Simulation summary

NiTaTe (P21/m) by DFT-PBE -> formation energy -0.3 eV/atom
Fe2Ta3Si3 (Cmcm, #63) by DFT-PBE -> density 11.00 g/cm³, energy above competing phases 21 meV/atom, cohesive energy 6.57 eV/atom, states at Fermi level 0.65 per eV per atom
GaScTe3 (P3m1, #156) by r²SCAN+D4 -> net magnetic moment 0.0 μB/atom
VCrRh6 (P63/mmc) by DFT-r2SCAN -> volume 13 Å³/atom
Sn2Pd2Sr (P4/nmm, #129) by DFT-r2SCAN -> net magnetic moment 0.0 μB/atom
defect chalcopyrite mercury indium selenide by r²SCAN+rVV10 -> shear modulus 16 GPa, Young's modulus 41 GPa
Hg3C2H2 (I213, #199) by DFT-HSE06 -> calculated band gap 3.9 eV
MoTa2Se6 (Cm, #8) by r²SCAN+rVV10 -> density 7.98 g/cm³, energy above competing phases 17 meV/atom, cohesive energy 5.18 eV/atom, states at Fermi level 0.62 per eV per atom
FeMnSiN3 (Cc, #9) by DFT-r2SCAN -> volume 11 Å³/atom
GaFe4LiO8 (R3m, #160) by DFT-r2SCAN -> density 4.98 g/cm³, cohesive energy 5.08 eV/atom
InCsSe2 (Immm, #71) by r²SCAN+rVV10 -> formation energy -1.1 eV/atom
Cs2FeO5SF (P21/m, #11) by r²SCAN+U -> largest atomic moment 3.86 μB, magnetisation 0.00 T, lead of parallel spins over the best other order -64 meV per magnetic atom
CeLiCs2Br6 (Fm-3m, #225) by r²SCAN+rVV10 -> calculated band gap 1.2 eV
tungsten monoboride (Pnma, #62) by DFT-PBE -> net magnetic moment 0.0 μB/atom
AgIn3As2Te2 (P-4m2) by r²SCAN+rVV10 -> bulk modulus 51 GPa
ScTmS3 (R32, #155) by DFT-r2SCAN -> formation energy -2.3 eV/atom